First-principles data

With SevenNet-0+D3(BJ) (machine-learned potential), we obtain for neutral In_{Al} in In3AlN4 in Pm, No. 6 (32-site supercell, all Δμ = 0 relative to the elemental phases) a formation enthalpy of 2.5 eV.

Calculations on a neutral Hf vacancy (site 1 of 2) in Hf2Si3C5 in P3m1 (30-atom cell, from the pure elements) with DFT (PBEsol) yield a formation enthalpy of 7.8 eV.

With r2SCAN+rVV10, we obtain for neutral Na_{i} in Na2PdC2 in P-3m1, No. 164 (30-site supercell, all Δμ = 0 relative to the elemental phases) (remark: doubtful: it includes the strain energy of another functional's geometry) a formation enthalpy of -0.1 eV.

With MACE-MPA-0 (machine-learned potential), we obtain for neutral As_{i} in InGaAs2 in Pm, No. 6 (32-site supercell, all Δμ = 0 relative to the elemental phases) a formation enthalpy of 1.8 eV.

Calculations on neutral V_{Si} (site 1 of 4) in Ca3LaSi8 in P-4m2, No. 115 (24-site supercell, all Δμ = 0 relative to the elemental phases) with PW91 (remark: doubtful: it includes the strain energy of another functional's geometry) yield a formation enthalpy of 0.6 eV.

Calculations on a neutral K vacancy in KLaTi2O6 in P4/mmm (40-atom cell, from the pure elements) with DFT (LDA) yield a formation enthalpy of 4.6 eV.

Calculations on a neutral Al vacancy (site 1 of 2) in Ga2AlP3 in P3m1 (36-atom cell, from the pure elements) with DFT (PBE) (remark: doubtful: it includes the strain energy of another functional's geometry) yield a formation enthalpy of 4.6 eV.

Calculations on neutral V_{Li} in LiMnAs in P4/nmm, No. 129 (24-site supercell, all Δμ = 0 relative to the elemental phases) with DFT (PBEsol) yield a formation enthalpy of 1.3 eV.